a-InGaZnO$_4$ at a low density of 4.75 g/cm³, Zn atom (bonded to 4 O; 3.91 Å from the defect) at an O vacancy holding one H (charge -1; as H on metal; the missing O was bonded to 1 In, 1 Ga and 1 Zn; nearest metals Zn at 1.6 Å, Ga at 2.0 Å, In at 2.5 Å, Ga at 3.2 Å and Zn at 3.7 Å)
functional: r²SCAN
remark: not checked against measurements; a learned potential made the glass; metals trap two of the electrons, and in HSE06 such forms are almost never as stable as charge +1; without the cell's charged background, about 0.2 eV higher per unit of positive charge; with the core hole its sign may differ
Zn 1s XPS binding energy shift (initial-state approximation) referenced to the mean of all Zn sites in the defect-free film: -0.16 eV
initial-state chemical shift of the Zn 1s XPS binding energy from the same atom's defect-free value: -0.67 eV